At the DFT (r2SCAN) level, Ba2Hf7O16 (space group R-3) (evaluated at temperature T = 600 K) shows a κ_L along a of 2.3 W/(m·K), a lattice thermal conductivity along [010] of 2.3 W/(m·K) and a κ_L,c of 3.2 W/(m·K). According to DFT (r2SCAN), CuGa5S8 (space group P-42m) (evaluated at temperature T = 600 K) has a κ_L along a of 4.8 W/(m·K), a lattice thermal conductivity along [010] of 4.8 W/(m·K) and a κ_L,c of 3.4 W/(m·K). At the DFT (r2SCAN) level, LaMgAuP2 (space group P3m1) (evaluated at temperature T = 300 K) shows a κ_L of 1.7 W/(m·K), a lattice thermal conductivity without isotope scattering of 1.7 W/(m·K), a phonon thermal conductivity for a grain size of 100 nm of 1.2 W/(m·K), a phonon thermal diffusivity of 0.96 mm²/s, a volumetric heat capacity at constant volume of 1.76 MJ/(m³ K) and a heat-capacity-weighted anharmonic phonon linewidth as a percentage of frequency of 5.3. At the DFT (r2SCAN) level, Sr3YbRhO6 (space group R-3c) (evaluated at temperature T = 600 K) shows a κ_L of 2.7 W/(m·K), a lattice thermal conductivity without isotope scattering of 2.7 W/(m·K), a phonon thermal conductivity for a grain size of 100 nm of 2.3 W/(m·K), a phonon thermal diffusivity of 0.97 mm²/s, a volumetric heat capacity at constant volume of 2.81 MJ/(m³ K) and a heat-capacity-weighted anharmonic phonon linewidth as a percentage of frequency of 3.8. At the DFT (r2SCAN) level, Ca2PtGaO6 (space group P2_1/c) (evaluated at temperature T = 300 K) (remark: metallic, and in good metals electrons carry most of the heat; the lattice part leaves out scattering by electrons, so may be too high) shows a κ_L of 6.4 W/(m·K), a lattice thermal conductivity without isotope scattering of 6.4 W/(m·K), a phonon thermal conductivity for a grain size of 100 nm of 4.4 W/(m·K), a phonon thermal diffusivity of 2.2 mm²/s, a volumetric heat capacity at constant volume of 2.92 MJ/(m³ K) and a heat-capacity-weighted anharmonic phonon linewidth as a percentage of frequency of 1.9. According to DFT (r2SCAN), AgZnCr4Se8 (space group F-43m) (evaluated at temperature T = 600 K) (remark: metallic, and in good metals electrons carry most of the heat; the lattice part leaves out scattering by electrons, so may be too high) has a κ_L of 2.8 W/(m·K), a lattice thermal conductivity without isotope scattering of 2.8 W/(m·K), a phonon thermal conductivity for a grain size of 100 nm of 1.8 W/(m·K), a phonon thermal diffusivity of 1.5 mm²/s, a volumetric heat capacity at constant volume of 1.91 MJ/(m³ K) and a heat-capacity-weighted anharmonic phonon linewidth as a percentage of frequency of 2.3. At the DFT (r2SCAN) level, Y2Ge2O7 (yttrium pyrogermanate) (space group P4_32_12) (evaluated at temperature T = 300 K) shows a κ_L along a of 4.4 W/(m·K), a lattice thermal conductivity along [010] of 4.4 W/(m·K) and a κ_L,c of 4.8 W/(m·K). According to DFT (r2SCAN), YSc2N3 (space group P-3m1) (evaluated at temperature T = 300 K) has a κ_L of 16 W/(m·K), a lattice thermal conductivity without isotope scattering of 16 W/(m·K), a phonon thermal conductivity for a grain size of 100 nm of 10 W/(m·K), a phonon thermal diffusivity of 6.1 mm²/s, a volumetric heat capacity at constant volume of 2.62 MJ/(m³ K) and a heat-capacity-weighted anharmonic phonon linewidth as a percentage of frequency of 1.7. According to r2SCAN+U, Cs3MnO3 (space group P-1) (at 300 K) has a κ_L of 0.84 W/(m·K), a lattice thermal conductivity without isotope scattering of 0.84 W/(m·K), a phonon thermal conductivity for a grain size of 100 nm of 0.74 W/(m·K), a phonon thermal diffusivity of 0.54 mm²/s, a volumetric heat capacity at constant volume of 1.56 MJ/(m³ K) and a heat-capacity-weighted anharmonic phonon linewidth as a percentage of frequency of 5.0. At the DFT (r2SCAN) level, stannite CuZn2GaS4 (evaluated at temperature T = 300 K) shows a κ_L of 16 W/(m·K), a lattice thermal conductivity without isotope scattering of 16 W/(m·K), a phonon thermal conductivity for a grain size of 100 nm of 5.4 W/(m·K), a phonon thermal diffusivity of 8.3 mm²/s, a volumetric heat capacity at constant volume of 1.95 MJ/(m³ K) and a heat-capacity-weighted anharmonic phonon linewidth as a percentage of frequency of 2.3. According to DFT (r2SCAN), Mg2ZnS3 (space group Cc) (evaluated at temperature T = 300 K) has a κ_L along a of 14 W/(m·K), a lattice thermal conductivity along [010] of 12 W/(m·K) and a κ_L,c of 14 W/(m·K). According to r2SCAN+rVV10, ThTe2I2 (space group C2/m) (at 600 K) has a κ_L of 0.41 W/(m·K), a lattice thermal conductivity without isotope scattering of 0.41 W/(m·K), a phonon thermal conductivity for a grain size of 100 nm of 0.35 W/(m·K), a phonon thermal diffusivity of 0.40 mm²/s, a volumetric heat capacity at constant volume of 1.03 MJ/(m³ K) and a heat-capacity-weighted anharmonic phonon linewidth as a percentage of frequency of 5.1. According to r2SCAN+rVV10, 1T-HfTe2 (space group P-3m1) (at 600 K) has a κ_L of 2.6 W/(m·K), a lattice thermal conductivity without isotope scattering of 2.6 W/(m·K), a phonon thermal conductivity for a grain size of 100 nm of 1.9 W/(m·K), a phonon thermal diffusivity of 2.0 mm²/s, a volumetric heat capacity at constant volume of 1.33 MJ/(m³ K) and a heat-capacity-weighted anharmonic phonon linewidth as a percentage of frequency of 3.7. According to r2SCAN+rVV10, P2TeO7 (space group P-1) (evaluated at temperature T = 300 K) has a κ_L of 2.2 W/(m·K), a lattice thermal conductivity without isotope scattering of 2.2 W/(m·K), a phonon thermal conductivity for a grain size of 100 nm of 1.9 W/(m·K), a phonon thermal diffusivity of 1.1 mm²/s, a volumetric heat capacity at constant volume of 2.06 MJ/(m³ K) and a heat-capacity-weighted anharmonic phonon linewidth as a percentage of frequency of 2.8. At the DFT (r2SCAN) level, Mg4GeSi (space group P4/mmm) (at 600 K) shows a κ_L along a of 3.9 W/(m·K), a lattice thermal conductivity along [010] of 3.9 W/(m·K) and a κ_L,c of 3.6 W/(m·K). At the DFT (r2SCAN) level, Ti2Pt2GaSb (space group I-42d) (evaluated at temperature T = 600 K) shows a κ_L along a of 7.6 W/(m·K), a lattice thermal conductivity along [010] of 7.6 W/(m·K) and a κ_L,c of 7.2 W/(m·K). According to DFT (r2SCAN), Cu2ZnSiTe2Se2 (space group C2) (at 300 K) has a κ_L along a of 5.6 W/(m·K), a lattice thermal conductivity along [010] of 6.0 W/(m·K) and a κ_L,c of 6.0 W/(m·K). At the DFT (r2SCAN) level, FeSi-type osmium monosilicide (space group P2_13) (evaluated at temperature T = 300 K) shows a κ_L of 17 W/(m·K), a lattice thermal conductivity without isotope scattering of 17 W/(m·K), a phonon thermal conductivity for a grain size of 100 nm of 10 W/(m·K), a phonon thermal diffusivity of 6.4 mm²/s, a volumetric heat capacity at constant volume of 2.66 MJ/(m³ K) and a heat-capacity-weighted anharmonic phonon linewidth as a percentage of frequency of 0.50. At the r2SCAN+rVV10 level, Ba2TmInSe5 (space group Cmc2_1) (evaluated at temperature T = 300 K) shows a κ_L of 1.8 W/(m·K), a lattice thermal conductivity without isotope scattering of 1.8 W/(m·K), a phonon thermal conductivity for a grain size of 100 nm of 1.3 W/(m·K), a phonon thermal diffusivity of 1.3 mm²/s, a volumetric heat capacity at constant volume of 1.37 MJ/(m³ K) and a heat-capacity-weighted anharmonic phonon linewidth as a percentage of frequency of 1.4. At the DFT (r2SCAN) level, AgPdF6 (space group P-1) (at 300 K) shows a κ_L along a of 2.1 W/(m·K), a lattice thermal conductivity along [010] of 2.3 W/(m·K) and a κ_L,c of 2.7 W/(m·K). At the DFT (r2SCAN) level, BaYbSi4N7 (space group P6_3mc) (evaluated at temperature T = 300 K) shows a κ_L along a of 11 W/(m·K), a lattice thermal conductivity along [010] of 11 W/(m·K) and a κ_L,c of 14 W/(m·K). According to r2SCAN+rVV10, Zn3Al2Te6 (space group R3) (evaluated at temperature T = 600 K) has a κ_L of 2.2 W/(m·K), a lattice thermal conductivity without isotope scattering of 2.3 W/(m·K), a phonon thermal conductivity for a grain size of 100 nm of 1.4 W/(m·K), a phonon thermal diffusivity of 1.6 mm²/s, a volumetric heat capacity at constant volume of 1.37 MJ/(m³ K) and a heat-capacity-weighted anharmonic phonon linewidth as a percentage of frequency of 3.2. At the DFT (r2SCAN) level, BaCuP2O7 (space group P-1) (at 600 K) shows a κ_L along a of 2.0 W/(m·K), a lattice thermal conductivity along [010] of 0.73 W/(m·K) and a κ_L,c of 1.1 W/(m·K). According to DFT (r2SCAN), InGeSbO6 (space group P42nm) (at 300 K) has a κ_L along a of 18 W/(m·K), a lattice thermal conductivity along [010] of 18 W/(m·K) and a κ_L,c of 20 W/(m·K).